- MgZn2Te3 in P3m1, (11-20) surface, 8.7 Å film: r2SCAN valence band maximum below the vacuum level 5.67 eV
- GaAl2As3(100) slab in I-4m2, tetragonal, 8.0 Å slab: PBE valence band maximum below the vacuum level 5.23 eV
- rutile-type ZrO2(100) slab, 12.3 Å slab: PBE valence band maximum below the vacuum level 7.51 eV
- SnSSe in Cm, monoclinic, 2D form, N = 2 layers: PBE+D3 (remark: doubtful) valence band maximum below the vacuum level 6.26 eV
- As2Sb2SeTe5 in Pm, monoclinic, 2D form, 1L: HSE06 (remark: doubtful) valence band maximum below the vacuum level 4.96 eV
- GaSb, (110) film, about 9 Å thick, with As for the outermost Sb: PBE valence band maximum below the vacuum level 4.72 eV
- Bi2MnTe4, Ge dopant on a Mn site (Ge_Mn) in a sheet, substituted fraction x = 1/4: PBE valence band maximum below the vacuum level 4.79 eV
- brookite TiO2(010) slab, 9.2 Å slab: PBEsol valence band maximum below the vacuum level 7.92 eV [experimental value: TiO2 (anatase, I41/amd): ionisation energy 7.3 eV (valence band maximum relative to vacuum)]
- ZrHfN2Cl2 in R3m, rhombohedral, 2D form, 1L: PBE+D3(BJ) valence band maximum below the vacuum level 6.67 eV
- MgGeO3(100) slab in C2/m, monoclinic, 6.2 Å slab: PBEsol valence band maximum below the vacuum level 7.91 eV
- SbInSe2Te, 2D form: LDA (remark: doubtful) valence band maximum below the vacuum level 4.92 eV
- B3 MgO(110) slab, 8.2 Å slab: PBE valence band maximum below the vacuum level 5.43 eV [experimental value: MgO (Fm-3m): ionisation energy 6.7 eV (MIES)]
- BiSb3Se2Te4, neutral missing Se atom (V_Se) (next to 1 Bi and 5 Sb) in a sheet, supercell of 20 atoms: HSEsol valence band maximum below the vacuum level 4.69 eV
- ordered SnS0.5Se0.5(11-20) slab in R-3m, rhombohedral, 8.4 Å slab: PBE valence band maximum below the vacuum level 4.62 eV
- m-HfO2(010) slab, 10.3 Å slab: SCAN valence band maximum below the vacuum level 3.84 eV
- SnHf2S6 in C2/m, monoclinic, 2D form, N = 2 layers: HSE06@PBE valence band maximum below the vacuum level 7.10 eV